r²SCAN run on Pt5HgP [P4/mmm] finished: interband contribution to ε2 at 0.5 eV = 61, interband contribution to ε2 at 0.75 eV = 60, interband contribution to ε2 at 1 eV = 55, interband contribution to ε2 at 1.25 eV = 30, interband contribution to ε2 at 1.5 eV = 28, interband contribution to ε2 at 2 eV = 30
r²SCAN run on Ni2IrPt [R-3m] finished: interband contribution to ε2 at 3 eV = 13, interband contribution to ε2 at 5 eV = 5.6